With DFT-PBEsol, we obtain for Al9Ga3N2 (P-3m1) an atomic volume of 15.6 Å³/atom.
Calculations on LaAuO2 (Pnnm) with DFT-HSE06 yield an enthalpy of formation of -2.14 eV atom⁻¹.
With PET-OMat-S (machine-learned potential), we obtain for HgMnSeTe (P-4m2) (remark: not the ground state) a shear modulus (VRH average) of 12.35 GPa, a Young's modulus (Voigt–Reuss–Hill average) of 33.59 GPa, an elastic tensor component C11 of 62.06 GPa, an elastic tensor component C12 of 24.82 GPa, an elastic tensor component C13 of 35.33 GPa and an elastic tensor component C33 of 46.00 GPa.
Calculations on Nb2WIrO8 (Imm2) with DFT-r2SCAN yield a D(E) averaged from about 0.4 eV below to about 0.4 eV above EF of 0.394 states/eV per atom.
With SevenNet-l3i5+D3(BJ) (machine-learned potential), we obtain for AuFeIBr3 (P1) (remark: doubtful: it relaxed to a cell whose proportions differ from the given one's by over 8%) a θD from elastic constants of 99.92 K.
With MACE-MPA-0 (machine-learned potential), we obtain for Mn2RhAuSb2 (P-4m2) an atomic volume of 20.6 Å³/atom.
Calculations on Sr3HfTiMnO9 (P3m1) (constrained to the Ba3HfTiMnO9 lattice) with DFT-HSE06 yield a calculated band gap of 2.97 eV.
Calculations on Sn5Se7 (P-3m1) with DFT (LDA) yield a D(E) averaged from about 0.4 eV below to about 0.4 eV above EF of 0.470 states/eV per atom.
Calculations on BaWSe3 (Pm-3m) with DFT-r2SCAN yield a bulk modulus of 84 GPa.
Calculations on Mo2RuTe4 (P-1) with B1WC yield a calculated band gap of 0.75 eV.
Calculations on SrVFeP2 (I-4m2) with PET-OMat-S (machine-learned potential) yield an atomic volume of 17.8 Å³/atom.
With DFT-PBEsol, we obtain for Zn6S2Te3Se (P1) a me* of 0.11 mₑ.
Calculations on Ti5W4Al (P4/mmm) with PBEsol+DMFT yield a maximum dynamically screened moment of a d shell in the paramagnetic state of 0.147 μB, a largest instantaneous d-shell magnetic moment of 1.618 μB and a quasiparticle mass renormalisation of 1.076.
Calculations on MnAl6Si2 (P-62m) with DFT-r2SCAN yield a calculated band gap of 0.00 eV.
Calculations on Y3Sc3RhPbSi (P-6) with DFT-r2SCAN (remark: doubtful: the average over energy may be far from the value at the Fermi level itself, and can even change the other way) yield a D(E) averaged from about 0.2 eV below to about 0.2 eV above EF of 0.967 states/eV per atom.
Calculations on Ti6Al3C2N (P6_322) ((0001) in-plane biaxial strain of +1.5%) with DFT-PBEsol yield an atomic volume of 13.7 Å³/atom.
Calculations on Y2Pt4ZnGa3 (P-4m2) with mBEEF yield an atomic volume of 17.9 Å³/atom.
With PBEsol+D3, we obtain for LaAlS3 (R-3c) a me* of 0.74 mₑ.
Calculations on tetragonal CaTiO3 (+1.6% uniaxial deformation along [100]) with DFT (LDA) yield a harmonic average of the effective mass of holes over crystal directions of 1.849 mₑ.
With MACE-MPA-0 (machine-learned potential), we obtain for Ba2PtCuSb2 (P-6m2) (-3% biaxial strain in the (0001) plane) a strain-induced change in total energy of 25.30 meV atom⁻¹ and a mean in-plane stress (negative in compression) of -4.752 GPa.
With DFT-PBEsol, we obtain for Ag2CoSiTe4 (I-42m) (+2.4% equibiaxial strain in (001), other strain components zero) a net spin moment of 0.28 μ_B/atom.
With optB88-vdW, we obtain for MnP2 (P6/mmm) (remark: not the ground state; doubtful: this method may have relaxed the cell to another structure than the given one) an enthalpy of formation of 0.47 eV atom⁻¹.
Calculations on Zr2NiSi (Pmma) with DFT-PBEsol yield an atomic volume of 16.9 Å³/atom.
With DFT-HSE06, we obtain for MgCdZnS3 (P6_3mc) an atomic volume of 22.7 Å³/atom.